amorphous InGaZnO4, O atom (bonded to 2 In and 1 Ga; to 2 In and 2 Ga without the defect; 3.30 Å from the defect) at an O vacancy holding one H (charge -1; as H on metal; the missing O was bonded to 1 Ga and 3 Zn; nearest metals Zn at 1.8 Å, Zn at 1.9 Å, Zn at 2.0 Å, Ga at 3.0 Å and In at 3.3 Å) by HSE06 on r2SCAN geometries (remark: such values missed their lab check; a learned potential made the glass; it may ionize in a larger cell; metals trap two of the electrons, and in HSE06 such forms are almost never as stable as charge +1) -> C_Q (e²qQ/h) of ¹⁷O 4.57 MHz